Computed values

Task: estimate the r2SCAN result for tetragonal Ti2FeCo [P4/mmm, #123] (remark: doubtful: it includes the strain energy of another functional's geometry).
Answer: energy of mixing from TiFe and TiCo in the Pm-3m structure 4.650 meV/atom